DFT results

- LiNb2Po4OCl10 [P1, triclinic]: r2SCAN+rVV10 states at the Fermi level 0.33 per eV per atom
- Zr10RhSnSb4 [I422, tetragonal]: r2SCAN states at the Fermi level 0.72 per eV per atom
- CrCoNiGa [F-43m]: r2SCAN states at the Fermi level 0.47 per eV per atom
- Li3La3InSi2 [P-62m, hexagonal]: r2SCAN states at the Fermi level 0.28 per eV per atom
- Nd2Rh2In [P4/mbm, tetragonal]: r2SCAN states at the Fermi level 0.61 per eV per atom
- Zr2Cr3Mn [C2/m, monoclinic]: r2SCAN states at the Fermi level 0.68 per eV per atom
- Ti3Ta2Nb3 [Immm, orthorhombic]: r2SCAN states at the Fermi level 1.40 per eV per atom
- DyRuB2 [Pnma]: r2SCAN states at the Fermi level 0.63 per eV per atom